NbMo₅ intermetallic [#12], (0 1 0) face, 8.9 Å thick film / WC / computed band gap: 0.00 eV
Ga₆P₂AsSb₃ [#156] / HSE06 / computed gap between filled and empty levels: 0.078 eV
Ti4V2C3N3 [P4mm] / LDA / density of states within about 0.4 eV of the Fermi level: 0.428 states/eV per atom
ScSb₅Se₃Te₆ [#8] / LDA / hole mass (harmonic mean over directions): 0.272 m_e